DFT results

Crystal  Case  Theory  Remark  Result
amorphous gallium-zinc oxide (2:1 Ga:Zn)  O atom (bonded to 2 Ga and 1 Zn; 3.17 Å from the defect) at interstitial H (charge -1; as a hydroxyl; nearest metals Zn at 2.3 Å, Ga at 2.5 Å, Ga at 3.1 Å, Zn at 3.4 Å and Ga at 3.4 Å)  DFT-r2SCAN  such values missed their lab check; a learned potential made the glass; metals trap two of the electrons  C_Q (e²qQ/h) of ¹⁷O 5.51 MHz; quadrupole asymmetry parameter η 0.64
amorphous mixed oxide of indium, gallium and zinc in the atomic proportions 5:1:6  O atom (bonded to 2 In and 2 Zn; 3.01 Å from the defect) at an O vacancy with one H 2.7 Å away (charge -1; as H on metal; the missing O was bonded to 1 In and 3 Zn; the metals nearest to the vacant site are Zn at 1.6 Å, Zn at 1.8 Å, In at 2.0 Å, Zn at 2.2 Å and Zn at 3.1 Å)  HSE06 on r²SCAN geometries  such values missed their lab check; a learned potential made the glass; it may ionize in a larger cell; metals trap two of the electrons, and in HSE06 such forms are almost never as stable as charge +1  C_Q (e²qQ/h) of ¹⁷O 2.28 MHz
amorphous In-Zn oxide (In:Zn = 1:2)  O atom (bonded to 1 In and 3 Zn; to 2 In and 2 Zn without the defect; 3.45 Å from the defect) at an O vacancy (charge +2; the missing O was bonded to 1 In and 3 Zn; nearest metals Zn at 1.6 Å, Zn at 2.2 Å, Zn at 2.2 Å, In at 3.2 Å and In at 3.3 Å)  DFT-r2SCAN  such values missed their lab check; a learned potential made the glass; includes a lasting rearrangement of the glass  C_Q (e²qQ/h) of ¹⁷O 4.49 MHz; quadrupole asymmetry parameter η 0.61
amorphous mixed oxide of indium, gallium and zinc in the atomic proportions 3:2:1  O atom (bonded to 2 In and 1 Ga; 2.99 Å from the defect) at an O vacancy holding one H (charge -1; as H on metal; the missing O was bonded to 2 In, 1 Ga and 1 Zn; nearest metals Zn at 1.8 Å, Ga at 2.0 Å, In at 2.2 Å, In at 2.6 Å and In at 3.3 Å)  HSE06 on r²SCAN geometries  such values missed their lab check; a learned potential made the glass; it may ionize in a larger cell; metals trap two of the electrons, and in HSE06 such forms are almost never as stable as charge +1; includes a lasting rearrangement of the glass  C_Q (e²qQ/h) of ¹⁷O 4.97 MHz